DFT results

rev-vdW-DF2 predicts that the CH2C(O)CHC(O)O/Rh(100) adsorption system has a d_min(C–Rh), adsorbate C to surface Rh of 2.13 Å, a d_min(O–Rh), adsorbate O to surface Rh of 2.11 Å, a longest C-C bond length in the adsorbate of 1.47 Å and a maximum C-O bond length within the adsorbate of 1.34 Å.